Simulation summary

| formula | symmetry | case | theory | remark | result | observed |
|---|---|---|---|---|---|---|
| FeSeO$_{4}$ | Pmn2$_{1}$ | - | hybrid DFT (HSE06) | not the ground state | atomic volume 12.3 Å^3/atom | - |
| cubic TiSrO$_{3}$ | - | - | hybrid DFT (HSE06) | - | calculated largest energy gap near the Fermi level 3.321 eV; calculated HOMO-LUMO gap 3.321 eV | band gap 3.27 eV (perovskite) |
| Al$_{3}$In$_{2}$P$_{3}$As$_{2}$(010) slab | Cm | 4.0 Å film | hybrid DFT (HSE06) | - | γ$_{surf}$ 0.60 J/m^2 | - |
| FeYGe$_{2}$ | R$\bar{3}$m | - | DFT (r2SCAN) | not the ground state | near-Fermi-level density of states (DOS, window half-width ≈ 0.2 eV) 0.465 states/eV per atom; average Fermi velocity 4.445 10⁵ m/s; spin polarization near E$_{F}$ -42.06 %; largest atomic spin magnetic moment 2.272 Bohr magnetons | - |
| HfIrCu4 | F-43m | - | DFT (r2SCAN) | - | near-Fermi-level density of states (DOS, window half-width ≈ 0.4 eV) 0.591 states/eV per atom | - |
| La4Sc | I4/mmm | (110) surface, 7.7 Å film | r2SCAN+SOC | - | work function Φ 2.83 eV | - |
| Al$_{2}$Ni$_{3}$Pt$_{4}$ | C2/m | - | DFT (r2SCAN) | - | length of lattice vector a 8.059 Å; length of lattice vector b 3.853 Å; lattice constant c 7.906 Å | - |
| In$_{2}$AgSc$_{3}$(110) slab | P4/mmm | 9.5 Å film | DFT (LDA) | doubtful: it includes the strain energy of another functional's geometry | γ$_{surf}$ 1.38 J/m^2 | - |
| IrCo$_{5}$V$_{5}$Ti | Cm | - | hybrid DFT (HSE06) | - | total magnetic moment per atom 0.92 μB/atom | - |
| LuPd3Au | Cm | - | PET-OMat-S (machine-learned potential) | - | atomic volume 17.3 Å^3/atom | - |
| Al$_{2}$SSe$_{2}$(100) slab | Imm2 | 11.4 Å film | DFT (r2SCAN) | - | ionisation energy 6.60 eV | - |
| Ni$_{5}$PtCo(11$\bar{2}$0) slab | R3m | 6.4 Å film | DFT (PBEsol) | - | calculated energy band gap 0.00 eV | - |
| Sr$_{2}$GeO$_{4}$ | I4/mmm | neutral Sr vacancy, 35-atom cell | r2SCAN0 | - | calculated largest energy gap near the Fermi level 4.128 eV; calculated HOMO-LUMO gap 0.913 eV; net spin magnetic moment per cell 2 Bohr magnetons; largest atomic spin magnetic moment 0.459 Bohr magnetons | - |
| MgCdO2 | Pmmn | neutral O vacancy (next to 2 Cd and 4 Mg), 32-atom cell | optB86b-vdW | - | calculated largest energy gap near the Fermi level 1.298 eV; calculated HOMO-LUMO gap 1.298 eV | - |
| Ag$_{6}$RbCsSe$_{4}$ | Cm | - | HSEsol | - | calculated energy band gap 0.82 eV | - |
| Sc2Pd2Sn | R-3m | (0001) surface, 14.7 Å film | rMS-RPBEl | doubtful: it includes the strain energy of another functional's geometry | γ$_{surf}$ 1.26 J/m^2 | - |
| Hf$_{8}$C$_{3}$N$_{4}$ | C2/m | Zr replacing Hf (next to 1 C and 4 N), 1 in 16 | rMS-RPBEl | - | near-Fermi-level density of states (DOS, window half-width ≈ 0.4 eV) 0.237 states/eV per atom | - |
| CuScGe | P$\bar{6}$2m | In replacing Ge (next to 6 Cu and 3 Sc), 5.56% In | hybrid DFT (HSE06) | - | near-Fermi-level density of states (DOS, window half-width ≈ 0.4 eV) 0.152 states/eV per atom | - |
| CdHgTe2 | I-42d | Au substituting for Cd, 1 in 8 | r2SCAN+rVV10 | - | calculated HOMO-LUMO gap 0.000 eV | - |
| Al$_{8}$YCa$_{3}$ | P3m1 | neutral Ca vacancy (next to 12 Al, 3 Ca and 1 Y), 36-atom cell | DFT (PBEsol) | - | near-Fermi-level density of states (DOS, window half-width ≈ 0.4 eV) 0.527 states/eV per atom | - |
| Ga3TeSeS | Cm | sheet, 2 layers | PET-OMAD-S+D3(BJ) (machine-learned potential) | - | cleavage energy E$_{cl}$ 0.46 J/m^2 | - |
| L12 Pt$_{3}$Cr | Pm$\bar{3}$m | Ru replacing Pt, 1 in 24 | PBEsol+DMFT | - | largest lasting magnetic moment of any d shell in the paramagnetic regime 3.377 Bohr magnetons; maximum short-time (τ = 0) d-shell moment 3.656 Bohr magnetons | - |
| SnPb$_{4}$Se$_{5}$ | C2/m | - | hybrid DFT (HSE06) | - | E$_{form}$ -0.56 eV atom⁻¹ | - |
| MnSr$_{2}$TeO$_{6}$(100) slab | I4/m | 11.2 Å film | DFT (r2SCAN) | not the ground state | total magnetic moment per atom 0.40 μB/atom | - |